Simulation summary

r²SCAN gives the Al1 O9 V3 (001) surface (space group C2/c) (top layer half a layer of AlO, then O, from the bulk band edges) an electron affinity χ of 5.5 eV.

HSE06 gives the As2 Ba2 O8 Pd1 (10-1) surface (space group C2/m) (top layer O, then O, from the bulk band edges) an electron affinity χ of 3.8 eV.

r²SCAN predicts that the (001) face of Sr2GaTaO6 (strontium gallium tantalate) (space group I4/m) (top layer Sr2O2, then GaTaO4, from the bulk band edges) has an electron affinity χ of -0.3 eV.

HSE06 gives the ordered Mg0.2Hg0.8S (100) surface (space group I-4m2) (top layer MgHg4S5, then MgHg4S5, from the bulk band edges) an electron affinity χ of 5.3 eV.